| compound | space group | theory | remark | result |
|---|---|---|---|---|
| LiPrGe | P-62m | HSE | 4f levels left out | calculated band gap 0.0 eV |
| Ca4Mg3H14 | P-62m | r²SCAN | - | r2SCAN gap without the coupling 3.61 eV |
| PbHS | P21/c | r²SCAN+rVV10 | - | field gradient Vzz (Pb) -28.6 ×10²¹ V/m²; field gradient's asymmetry (Pb) 0.04; field gradient Vzz (H) 3.03 ×10²¹ V/m²; field gradient's asymmetry (H) 0.00; quadrupole coupling size (H) 0.209 MHz; highest NQR line (H) 0.157 MHz |
| NaSi2O4(OH)·H2O | Fdd2 | r²SCAN | - | distance to the next valence band 0.00 eV |
| La2NF2 | P-3m1 | r²SCAN+rVV10 | - | resistivity times mean free path along worst axis 120 ×10⁻¹⁶ Ω m² |
| Ba3CoO5 | I4/mcm | r²SCAN+U shifted to the HSE06 gap | - | refractive index at long wavelengths 2.08; electronic permittivity 4.33; refractive index at 589 nm 2.28; birefringence at long wavelengths 0.046; birefringence at 589 nm 0.107; onset of direct absorption at 1 per μm 2.16 eV |
| K2Ca2AsP | P4mm | r²SCAN+rVV10 | - | quadrupole coupling size (As) 26.2 MHz; highest NQR line (As) 13.1 MHz; field gradient Vzz (P) 1.26 ×10²¹ V/m²; field gradient's asymmetry (P) 0.00 |
| Hg3Te2I2 | C2/c | r²SCAN+SOC | - | valence spin splitting 0.00 meV; valence spin splitting coefficient α 0.00 eV Å; conduction spin splitting 0.00 meV; conduction spin splitting coefficient α 0.00 eV Å |
| InGaAlSb3 | Imm2 | r²SCAN+rVV10 | - | mean Bader charge (In) 0.51 e; mean Bader charge (Ga) 0.39 e; mean Bader charge (Al) 1.79 e; mean Bader charge (Sb) -0.90 e |
| KGdSiSe4 | P21 | r²SCAN+rVV10 | - | energy above hull 0.0 meV/atom; cohesive energy 4.40 eV/atom; density 4.64 g/cm³ |
| Sc2CoPdC | P4/mmm | r²SCAN | - | largest spin moment within a sphere 1.02 μB |
| Ba2AuZn3 | Fmmm | r²SCAN | - | energy of formation -0.4 eV/atom |